amorphous Al2O3 surface at a coverage of 7.2 OH per nm², C atom (bonded to 3 H and C) of intact adsorbed MeCHO, θ = 0.90 nm⁻² by HSE06 ΔSCF on r2SCAN+rVV10 geometries (remark: not checked against measurements; one small patch, and a learned potential made the glass; the surface is metastable, as it has a lower form; at best metastable, as a reacted form is lower; less sure, as electrons probably drifted into a level that the hole pulls down) => core-level C 1s binding-energy shift (relative to C bonded to 3 H and C in gaseous MeCHO) 0.13 eV
clean RuAl(110) slab, C atom (in C8H12Pt; bonded to 2 H and Pt, and to Ru of the surface) of reacted Pt(MeCp)Me3 (split into C8H12Pt (on Al and Ru), CH3 (on Al and Ru) and H (on Ru)), θ = 1.00 nm⁻² by RPBE ΔSCF on r2SCAN+rVV10 geometries (remark: not checked against measurements; other products may be lower) => C 1s BE shift (adsorbate-free surface WF added, ref. C bonded to 3 H and Pt in MeCpPtMe3 gas) -1.22 eV